F at the Σ11 [11̄0] symmetric tilt grain boundary with (113) boundary plane in fcc Cu, substituted for Cu, areal solute concentration 1.18 atoms/nm²
functional: PBEsol + Landauer transport
remark: the same calculation in r2SCAN missed its lab check on pure metals' clean boundaries; may not be converged
increase in resistance-area product over the clean boundary: 0.103 fΩ m²
RA: 0.168 fΩ m²
average electron reflection coefficient: 16.0 %
G/A (Landauer): 0.9543 ×10¹⁵ S/m²

adsorbate-free Ir (111) facet, C atom (bonded to 3 H and N; one of 6 alike) of intact adsorbed HfCp(NMe2)3, coverage 0.98 × 10¹⁴ cm⁻²
functional: PBEsol ΔSCF on r2SCAN+rVV10 geometries
remark: its lab check passed, but had no case like this
binding energy E_b of the carbon 1s level with respect to the Fermi energy after calibration to one experimental line: 285.22 eV

fcc Au, r²SCAN geometry
functional: r2SCAN with spin–orbit coupling + Boltzmann transport with a constant mean free path
remark: the same calculation in r2SCAN missed its lab check
295 K Hall concentration (unsigned, from the mean Hall coefficient): 9.45 ×10²² cm⁻³
ratio of Hall mobility to mean free path (in nm) at 295 K: 0.774 cm² V⁻¹ s⁻¹

α-Al2O3 (R-3c), As on Al's site, charge +1, spin 1/2, about C3 symmetry, nucleus: Al with 6 O at 1.83 to 2.02 Å, 2.73 Å from the atom with the most spin
functional: HSE06
remark: this charge is never the stable one; the isotropic part lacks core polarization
²⁷Al Fermi contact coupling A_iso: -2.74 MHz
axial hyperfine coupling constant b of ²⁷Al with A∥ = a + 2b: 0.55 MHz

a-TiO₂ with a surface OH coverage of 4.1 per nm², reaction C6H6N* + H2O → aniline + OH* at a full inhibitor layer of aniline (bound by aniline + OH* → C6H6N* + H2O; 2.7 per nm²), cell footprint 1.46 nm²
functional: r2SCAN+rVV10
remark: this method missed its lab check on layers' densities and losses; one patch of a glass that a learned potential made
reaction energy from the separated reactants to the adsorbed products: -1.07 eV
reaction energy from the separated reactants to the separated products: -0.15 eV
desorption energy of the gaseous by-product: 0.92 eV

cyclo-C(CH₂CH₃)(SiI₃)CHCHCHCH adsorbed on the Ni/Si-terminated NiSi(111) surface
functional: rev-vdW-DF2
remark: this method missed its lab check on binding energies
free energy of adsorption with harmonic vibrational contributions at 200 °C and 10 Pa: -0.21 eV
free energy of adsorption with harmonic vibrational contributions at 300 °C and 10 Pa: 0.14 eV
free energy of adsorption with harmonic vibrational contributions at 400 °C and 10 Pa: 0.49 eV

hydroxylated ZrO₂(1̄11) in the monoclinic phase, with 4.5 bridging OH/nm², reaction C4H9S* + H2 → BuSH + H* at a full inhibitor layer of butanethiol (bound by BuSH + OH* → C4H9S* + H2O; 3.0 per nm²), cell footprint 1.33 nm²
functional: HSE06-D3(BJ)//r2SCAN+rVV10
remark: r2SCAN+rVV10 missed its lab check on layers' densities and losses; a higher saddle may lie on the way; the reference surface relaxed to a lower form; the surface rearranged as it relaxed
activation barrier from the adsorbed state: 0.85 eV
apparent activation energy relative to the separated reactants: 0.74 eV

methylated amorphous SiO2 (a model of SiOCH), with 2.8 Si-CH3 and 1.4 OH per nm², reaction O-H* + CoCp2 → O-Co(C5H5)* + CpH (CoCp2 = bis(cyclopentadienyl)cobalt), 1.45 nm² cell, gas at 10 Pa
functional: transition-state theory on optB88-vdW//r2SCAN+rVV10
remark: not checked against measurements; its electronic state is in doubt; one patch of a glass that a learned potential made; the slab may have a lower form
E_a,des of the gaseous product at 250 °C (Arrhenius): 1.55 eV
log10 of the first-order rate constant for desorption of the gaseous product in s⁻¹ at 250 °C: 4.2

amorphous In-Zn oxide (In:Zn = 2:1), O atom (bonded to 3 In and 1 Zn; 3.53 Å from the defect) at interstitial H (charge +1; as a hydroxyl; nearest metals Zn at 2.3 Å, In at 2.6 Å, In at 2.6 Å, Zn at 2.6 Å and In at 2.9 Å)
functional: r2SCAN
remark: not checked against measurements; a learned potential made the glass; without the cell's charged background, about 0.2 eV higher per unit of positive charge; with the core hole its sign may differ
O 1s XPS binding energy shift (initial-state approximation) referenced to the mean of all O sites in the defect-free film: 0.46 eV
initial-state O 1s core-level binding energy shift relative to the same atom in the defect-free structure: 0.15 eV

a-InGaZnO (In:Ga:Zn = 3:2:1), Ga atom (neighbours O at 1.82, 1.85, 1.85 and 1.86 Å; nearest metal Ga at 2.90 Å; 2.41 Å from the defect) at interstitial H (charge +1; as a hydroxyl; nearest metals Ga at 2.4 Å, Zn at 2.5 Å, Ga at 3.1 Å, In at 3.2 Å and Zn at 3.7 Å)
functional: HSE06 on r2SCAN geometries
remark: such values missed their lab check; a learned potential made the glass
C_Q(⁷¹Ga): 18.9 MHz
asymmetry parameter η of the electric field gradient tensor: 0.41

a-InGaZnO (In:Ga:Zn = 4:2:3), In atom (bonded to 6 O; 3.80 Å from the defect) at interstitial H (charge -1; as H on metal; nearest metals Zn at 1.7 Å, Zn at 1.8 Å, In at 2.4 Å, In at 3.2 Å and Ga at 3.2 Å)
functional: r2SCAN
remark: such values missed their lab check, which had only other elements; a learned potential made the glass; usually not the lowest form at this charge; includes a lasting rearrangement of the glass
C_Q (e²qQ/h) of ¹¹⁵In: 130 MHz
asymmetry parameter η of the electric field gradient tensor: 0.33

unimolecular decomposition of LaCl₃(OH₂)(g) to LaCl₂(OH₂)(g) and Cl(g)
functional: r2SCAN-D4//ωB97X-D3(BJ)
remark: not checked against measurements
bond cleavage energy at 0 K: 5.45 eV

amorphous InGaZnO₄ cooled from the melt at 3 K/ps, In atom (bonded to 6 O; 1.90 Å from the defect) at an O vacancy (charge +2; the missing O was bonded to 3 In; nearest metals In at 1.9 Å, In at 2.3 Å, In at 2.3 Å, Ga at 3.0 Å and Ga at 3.5 Å)
functional: LAK on r2SCAN geometries
remark: such values missed their lab check, which had only other elements; a learned potential made the glass
C_Q (e²qQ/h) of ¹¹⁵In: 155 MHz

amorphous In-Ga-Zn oxide (In:Ga:Zn = 2:3:1), Ga atom (neighbours O at 1.78, 1.94 and 1.95 Å; H at 1.54 Å; nearest metal Ga at 3.08 Å; 1.54 Å from the defect) at interstitial H (charge -1; as H on metal; nearest metals Ga at 1.5 Å, Ga at 1.9 Å, Ga at 3.1 Å, Ga at 3.6 Å and In at 3.8 Å)
functional: r2SCAN ΔSCF
remark: not checked against measurements; a learned potential made the glass; usually not the lowest form at this charge; includes a lasting rearrangement of the glass; without the cell's charged background, about 0.2 eV higher per unit of positive charge
Ga 2p binding energy relative to the average for gallium in the defect-free film: -0.10 eV

amorphous In-Ga-Zn oxide (In:Ga:Zn = 1:1:4), O atom (bonded to 1 Ga and 3 Zn at 1.97 to 2.05 Å), defect-free, quenched sample 2
functional: LAK on r2SCAN geometries
remark: such values missed their lab check; a learned potential made the glass
C_Q(¹⁷O): -2.13 MHz

Si at a Σ = 7 (321)[1̄11] symmetric tilt boundary in BCC Mo, one solute per 0.93 nm² of boundary area
functional: RPBE
remark: the same calculation in r2SCAN missed its lab check
E_seg at the most favorable segregation site, relative to a substitutional site in bulk Mo (negative if bound): -0.91 eV

NO* adlayer on Mo–Si-terminated tetragonal MoSi₂(110), 1.25 nm² of surface per periodic cell
functional: optB88-vdW//rev-vdW-DF2
remark: not checked against measurements; the surface itself rearranges
ΔE_ads per adsorbate (mean, 12.0 nm^-2, negative = exothermic): -1.72 eV

GaN (P6₃mc, #186), wurtzite, (101̄0)[0001] shear, all other stress components relaxed
functional: r2SCAN
remark: past the first instability in r2SCAN
true (Cauchy) shear stress when sheared by 35%: 28.1 GPa
true (Cauchy) shear stress when sheared by 36.8%: 28.3 GPa

bilayer of α-In2Se3-type In2S3 (fourfold side up) on α-In2Se3-type In2S3 (fourfold side down) midway between AbBcA BcAaB and AbBcA CaBbC stacking, sites labeled bottom to top, uppercase for anions and lowercase for cations
functional: rev-vdW-DF2
remark: not checked against measurements; sensitive to the choice of valence shells
energy relative to AbBcA BcAaB stacking: 26.25 meV per unit cell
van der Waals gap (distance between facing atomic planes): 3.041 angstrom

gas-phase reaction Ti(NH2)(OMe)3 → Ti(OMe)3 + NH2
functional: a collision-limit estimate on r2SCAN-D4//PBE0-D3(BJ)
remark: not checked against measurements
upper bound on log10(k∞/s⁻¹) at 200 °C: -17.9
upper bound on log10(k∞/s⁻¹) at 300 °C: -11.4
upper bound on log10(k∞/s⁻¹) at 400 °C: -6.8

O vacancy in the vicinity of the a-InGaZnO₄/a-Al₂O₃ interface, 1.4 Å deep in the a-Al₂O₃ layer measured from interface 2, bonded to 3 Al
functional: HISS
remark: one site in one model; a nearby site is lower; a lower state of another sort isn't counted; not converged with the cell's size; a lower structure may be missing; the same calculation in HSE06 missed its lab check
Hubbard U of the defect level, U_eff, with q = +1 as the middle charge state: -1.84 eV

HfSiO₄ (I4₁/amd, #141), vacancy on the O sublattice (V_O), charge +1, spin 1/2, about Cs symmetry, nucleus: Hf with 7 O at 2.06 to 2.22 Å, 3.12 Å from the atom with the most spin
functional: HSE06
remark: this charge is never the stable one; the isotropic part lacks core polarization
isotropic hyperfine coupling constant of ¹⁷⁷Hf: -6.88 MHz
axial part (A∥ − A_iso)/2 of the ¹⁷⁷Hf hyperfine tensor: 1.73 MHz

cleavage of the Ge–O bond by HF in water for the GeCl₃-OGeH₃ cluster model of GeO₂, 3 additional explicit water molecules, 1 M etchant, associative mechanism
functional: ωB97M-V/SMD//B3LYP-D4
remark: this method missed its lab check
ΔE_el(separated reactants → reactant complex): -19.6 kJ/mol
ΔE_elec of TS1 (Ge–F formation, 2 H transfers) vs. separated reactants: -16.8 kJ/mol
electronic energy of the first intermediate (adduct) relative to the separated reactants: -44.3 kJ/mol
electronic energy of the second transition state relative to the separated reactants (Ge-O forms and H transfer): -26.5 kJ/mol
E_el(INT2, adduct) − E_el(separated reactants): -66.9 kJ/mol
ΔE_el(TS3, Ge–O cleavage + H transfer) vs. separated reactants: -22.6 kJ/mol

sinoite (Si₂N₂O), Sn on the Si site (Sn_Si), charge 0, atom: N with 2 Si at 1.70 Å and 1 Sn at 1.97 Å, 2.0 Å from the defect
functional: r2SCAN ΔSCF
remark: such values missed their lab check
N 1s XPS chemical shift relative to the defect-free host: -0.23 eV
initial-state contribution to the N 1s core-level shift relative to the perfect crystal: 0.06 eV
final-state relaxation contribution to the N 1s BE shift from the perfect-lattice value: -0.29 eV